Computed values

Within DD-PBE0 on HSE06 geometries, B replacing Al neighboring an Al vacancy (B$_{Al}$–V$_{Al}$) in 2H-AlN (charge -1, spin 1, about C1 symmetry, nucleus: Al with 4 N at 1.87 to 1.95 Å, 1.95 Å from the atom with the most spin) (remark: the sign means little, as η is near 1) is found to have an aluminum-27 nuclear quadrupole coupling eQV_zz/h of 5.92 MHz.
Within r2SCAN on HSE06 geometries, C on O's site next to Y on Al's site in α-Al2O3 (R-3c) (charge -1, spin 1/2, about C1 symmetry, nucleus: Al with 5 O at 1.88 to 2.07 Å and 1 C at 1.89 Å, 1.89 Å from the atom with the most spin) is found to have an aluminum-27 nuclear quadrupole coupling eQV_zz/h of -16.4 MHz and a net spin within the atom's Voronoi cell of 0.006 electrons.